PET-OMat-S (machine-learned potential) predicts that RhCo7 in P-6m2 has an E_f of 0.0 eV atom⁻¹.

r2SCAN predicts that Gd3Ga5O12 garnet has an E_f of -2.8 eV atom⁻¹.

SevenNet-l3i5 (machine-learned potential) gives Cu2Sc3AlO8 in R-3m an E_f of -2.5 eV atom⁻¹.

PBEsol gives SrMg2Hg6 in Immm an E_f of -0.3 eV atom⁻¹.